First-principles data

We ran PBEsol on rescaled r2SCAN geometries on cleavage through a sheet of Ca on Cu sites in the (100) plane of Cu (Fm-3m) (3.92 Ca per nm² or 1 per 4 primitive cells of the plane, neutral cell, cut between atomic planes 1.79 Å apart) (remark: the same calculation in r2SCAN missed its lab check) and found that its segregation energy per Ca atom from the bulk to the relaxed fracture surface (negative for an embrittler) is -2.58 eV and its relative shift of the relaxed separation work from the pure-crystal value is -44.6 %.
When brittle cleavage along a (100) sheet of Ca solutes occupying Mo lattice sites in Mo (#229) (calcium sheet concentration 2.52/nm², equivalent to 1 in every 4 primitive planar cells, neutral supercell, split at an interlayer distance of 1.58 Å) is calculated with RPBE on rescaled r2SCAN geometries (remark: the same calculation in r2SCAN missed its lab check; may be of another magnetic state), the segregation energy per Ca atom from the bulk to the relaxed fracture surface (negative for an embrittler) is -4.39 eV and the relative shift of the relaxed separation work from the pure-crystal value is -29.3 %.